| Compound | Symmetry | System | Theory | Remark | Result |
|---|---|---|---|---|---|
| LaGaAl3 | I4mm | (100) surface, 10.6 Å film | GGA-PBEsol | - | vacuum work function 3.82 eV |
| Cu2CdSnSe3Te | P1 | Bi substituting for Sn, 1 in 5 | HSE | - | theoretical largest energy gap near the Fermi level 0.929 eV; theoretical energy of the lowest unoccupied state relative to the highest occupied state 0.000 eV |
| CrSi4P4 | P1 | Se substituting for P (site 1 of 4), 1 in 16 | GGA-PBEsol | - | DOS within ~0.4 eV of EF 0.244 states/eV per atom; total spin magnetic moment of the cell 7 μ_B; maximum spin magnetic moment on a single atom 1.796 μ_B |
| HfTiVSe6 | Cm | sheet, 2 layers | rVV10 | - | cleaving energy 0.45 J/m² |
| nickel | - | substitutional Nb (NbNi), 1 in 27 | PBEsol+SOC | - | DOS within ~0.4 eV of EF 1.483 states/eV per atom; maximum spin magnetic moment on a single atom 0.593 μ_B; magnitude of the largest atomic orbital magnetic moment 0.046 μ_B |
| orthorhombic NbWIr3Co3 | #38 | Rh replacing Ir (RhIr) (site 1 of 2), 1 in 12 | r²SCAN | - | cell parameter a 4.310 Å; lattice parameter b 5.407 Å; unit-cell edge length c 9.213 Å; mean dopant-site bond length (CN = 12) 2.671 Å; relative variation of the volume per atom -0.143 % |
| tetragonal ordered CdSe0.5Te0.5 | #129 | (100) slab, 6.2 Å film | SCAN+rVV10 | doubtful: it includes the strain energy of another functional's geometry | γ_surf 0.65 J/m² |
| orthorhombic LaZrCu | #63 | - | HSE | - | DOS within ~0.2 eV of EF 0.791 states/eV per atom |